Calculated properties

We ran revTPSS on ZrC in P6/mmm (on the lattice of ZrO) and found that its theoretical bandgap energy is 0.00 eV.
When LuAuGe in No. 186 (-2% strain applied along the [1-100] axis) is calculated with HSE, the theoretical bandgap energy is 0.00 eV.
We ran r²SCAN on TiTaC2 in No. 164 and found that its theoretical bandgap energy is 0.00 eV.
We ran WC on CaZrN2 in No. 129 and found that its theoretical bandgap energy is 1.41 eV.